Calculated properties

Formula & System & Functional & Remark & Segregation energy from the same sort of site in bulk NiAl (negative if bound) (most stable site) [eV] \\
\hline
Ti substituting for Ni at the Σ3 (112)[1$\bar{1}$0] symmetric tilt grain boundary in CsCl-type NiAl & 1.24 solute atoms per nm² & DFT (r2SCAN) & not checked against measurements & -0.67 \\